{"formula": "CO adsorbate on the clean (110) surface of niobium", "case": "molecularly adsorbed at 0.81 per nm²", "xc": "RPBE", "shortest adsorbate–surface C–Nb distance [Å]": 2.04}